- Sn4Mg3CdO8, nanosheet: MACE-MPA-0+D3(BJ) (machine-learned potential) E_f -1.62 eV per atom
- InAl2Ga3N6 (space group P1): PBEsol average electron effective mass 0.20 m₀
- In (space group Fm-3m), (001) surface, 16.8 Å film: PBEsol (remark: doubtful) density of electronic states g(E) within roughly 0.2 eV on either side of the Fermi level 0.556 states/eV per atom
- ordered Al0.5Ga0.5Te, substitutional Pb on the Ga site in a sheet, dopant: Pb, 20%: PBEsol net magnetic moment of the simulation cell (spin only) 1 μ_B, highest spin magnetic moment among all atomic sites 0.083 μ_B